DFT results

Fe₃Ti₂Zr (P4/mmm, no. 123)
functional: DFT-PBEsol
remark: without LO-TO splitting
ω_max(Γ): 364 cm-1

BiZr₂O₂ (I4/mmm, no. 139)
functional: SevenNet-l3i5 (machine-learned potential)
remark: without LO-TO splitting
ω_max(Γ): 414 cm-1

Hf₂SSe₃ (P2₁/m, no. 11)
functional: MACE-MPA-0+D3(BJ) (machine-learned potential)
remark: without LO-TO splitting
ω_max(Γ): 295 cm-1

VZn₂AcN₄ (I4̄2m, no. 121)
functional: DFT-PBEsol
remark: without LO-TO splitting
ω_max(Γ): 778 cm-1

V₂Ta₃C₅ (I4/mmm, no. 139)
functional: PET-OMAD-S (machine-learned potential)
remark: without LO-TO splitting
ω_max(Γ): 780 cm-1

In₄Ba₃Ge₂ (C2/m, no. 12)
functional: DFT-PBEsol
remark: without LO-TO splitting
ω_max(Γ): 167 cm-1

AlSc₄YN₆ (C2/m, no. 12)
functional: DFT-PBEsol
remark: without LO-TO splitting
ω_max(Γ): 646 cm-1

CdZn4Se4Te (R3m)
functional: Stillinger-Weber (force field)
remark: without LO-TO splitting
ω_max(Γ): 326 cm-1

LaYCu2Si2 (P-3m1)
functional: PET-OMat-S (machine-learned potential)
remark: without LO-TO splitting
ω_max(Γ): 300 cm-1

AgAu₂Mg₂ (P4/mbm, no. 127)
functional: SevenNet-0 (machine-learned potential)
remark: without LO-TO splitting
ω_max(Γ): 237 cm-1

ZnPt₄Sc₅ (P4/mmm, no. 123)
functional: DFT-PBEsol
remark: without LO-TO splitting
ω_max(Γ): 321 cm-1

MgLiCl₂Br (P2₁/m, no. 11)
functional: PET-OMat-S (machine-learned potential)
remark: without LO-TO splitting
ω_max(Γ): 339 cm-1

Cu₂Au₇ (P6̄2m, no. 189)
functional: EAM (force field)
remark: without LO-TO splitting
ω_max(Γ): 200 cm-1

Au₂LaCa₂ (P4/mbm, no. 127)
functional: DFT-PBEsol
remark: without LO-TO splitting
ω_max(Γ): 180 cm-1

Sr2NiCu (P63/mmc)
functional: DFT-PBEsol
remark: without LO-TO splitting
ω_max(Γ): 212 cm-1

SrMg5P4 (P-3m1)
functional: DFT-PBEsol
remark: without LO-TO splitting
ω_max(Γ): 345 cm-1

CsSrSbBr6 (P312)
functional: DFT-PBEsol
remark: without LO-TO splitting
ω_max(Γ): 176 cm-1

TaNaBr₆ (C2/m, no. 12)
functional: PET-OMat-S+D3(BJ) (machine-learned potential)
remark: without LO-TO splitting
ω_max(Γ): 223 cm-1

PtZr₂Si₂ (P4/mbm, no. 127)
functional: PET-OMat-S (machine-learned potential)
remark: without LO-TO splitting
ω_max(Γ): 442 cm-1

Sn₂Se₃ (Pnma, no. 62)
functional: DFT-PBEsol
remark: without LO-TO splitting
ω_max(Γ): 214 cm-1

Pb₂MgS₂Se (P3m1, no. 156)
functional: DFT-PBEsol
remark: without LO-TO splitting
ω_max(Γ): 269 cm-1

Nb₃Ta₈ (C2/m, no. 12)
functional: PET-OMat-S (machine-learned potential)
remark: without LO-TO splitting
ω_max(Γ): 172 cm-1

ZnRuSrP (P4/nmm, no. 129)
functional: PET-OMat-S (machine-learned potential)
remark: without LO-TO splitting
ω_max(Γ): 359 cm-1

Ag₂NaCl₃ (I4/mmm, no. 139)
functional: DFT-PBEsol
remark: without LO-TO splitting
ω_max(Γ): 198 cm-1

AlFeMnMo (F4̄3m, no. 216)
functional: DFT-PBEsol
remark: without LO-TO splitting
ω_max(Γ): 362 cm-1

Pb₅S₂SeTe₂ (C2/m, no. 12)
functional: PET-OMAD-S (machine-learned potential)
remark: without LO-TO splitting
ω_max(Γ): 177 cm-1

Ni₆Sc₂B (Fm3̄m, no. 225)
functional: DFT-PBEsol
remark: without LO-TO splitting
ω_max(Γ): 626 cm-1

Mn₂ZrP₂ (I4/mmm, no. 139)
functional: MACE-MPA-0 (machine-learned potential)
remark: doubtful: it relaxed to a cell whose proportions differ from the given one's by over 8%; without LO-TO splitting
ω_max(Γ): 347 cm-1

BiRuSb (P2₁/c, no. 14)
functional: MACE-MPA-0 (machine-learned potential)
remark: without LO-TO splitting
ω_max(Γ): 203 cm-1

RhMg₂ (Cmcm, no. 63)
functional: PET-OMAD-S (machine-learned potential)
remark: without LO-TO splitting
ω_max(Γ): 394 cm-1

Cd₅SSeTe₃ (Cm, no. 8)
functional: DFT-PBEsol
remark: without LO-TO splitting
ω_max(Γ): 259 cm-1

IrNb₂Si₂ (P4/mbm, no. 127)
functional: PET-OMat-S (machine-learned potential)
remark: without LO-TO splitting
ω_max(Γ): 467 cm-1